- ordered Zn0.5Cd0.5Se0.25Te0.75 in C2, in the unit cell of Zn2Cd2STe3: r2SCAN0 calculated smallest direct gap 2.709 eV
- HfW2TiO8 in Cmmm: DFT (r2SCAN) (remark: without LO-TO splitting) highest zone-center phonon frequency 785 cm-1
- ordered Mg0.25Cd0.75Se0.25Te0.75 in Amm2: PBEsol+D3 volume 31.7 Å³/atom
- Ca2SrTi2O7 in I4/mmm: DFT (PBEsol) mean electronic relative permittivity 5.497, long-wavelength refractive index (mean over directions) 2.345, birefringence (extraordinary less ordinary index) -0.026, lowest optical phonon at the zone centre (negative if imaginary) 23.34 cm⁻¹